Calculated properties

Compound & Space group & System & Method & Remark & Result \\
\hline
V$_{2}$Zn$_{4}$O$_{9}$ & P2$_{1}$ & v$_{\mathrm{V}}$ defect, 2a site at (0.14, 0.17, 0.0) & DFT-HSE06 & further charges may be stable & ε(-3/-5) − E$_{v}$ 2.63 eV; E$_{c}$ − ε(-3/-5) 1.36 eV \\
trititanium pentaoxide (Ti$_{3}$O$_{5}$) & C2/m & (20$\bar{1}$) surface plane, O-terminated, with Ti$_{2}$O$_{2}$ beneath, from the bulk band edges & r²SCAN+U & - & valence band maximum below the vacuum level 3.76 eV \\
ordered Mg$_{0.25}$Cd$_{0.5}$Zn$_{0.25}$Se (001) & I$\bar{4}$ & terminated by Cd (out of MgCd), with 2 Se beneath, from the bulk band edges & r²SCAN+rVV10 & - & valence band maximum below the vacuum level 5.78 eV \\
Al$_{3}$ScC$_{3}$ & P6$_{3}$/mmc & N$_{\mathrm{C}}$ defect, Wyckoff position 2d (1/3, 2/3, 0.75) & r²SCAN with HSE06 band edges & further charges may be stable & ε(+1/0) − E$_{v}$ 0.74 eV; E$_{c}$ − ε(+1/0) 0.00 eV \\